Calculated properties

According to DFT (r2SCAN), the (F_O–B_Be) defect complex in α-beryllium oxide (in the q = -2 charge state) (remark: such values missed their lab check, which had only other elements; functionals differ on Be's initial-state shifts) has an initial-state Be 1s core-level shift ΔEB with respect to the perfect crystal for the atom at 1.4 Å from the defect centre of -1.53 eV, an initial-state Be 1s core-level shift ΔEB with respect to the perfect crystal for the atom at 1.5 Å from the defect centre of -0.66 eV, an initial-state Be 1s core-level shift ΔEB with respect to the perfect crystal for the atom at 2.2 Å from the defect centre of -0.78 eV, an initial-state Be 1s core-level shift ΔEB with respect to the perfect crystal for the atom at 2.3 Å from the defect centre of -2.44 eV, an initial-state Be 1s core-level shift ΔEB with respect to the perfect crystal for the atom at 2.5 Å from the defect centre of -0.45 eV and an initial-state Be 1s core-level shift ΔEB with respect to the perfect crystal for the atom at 3.4 Å from the defect centre of -0.89 eV.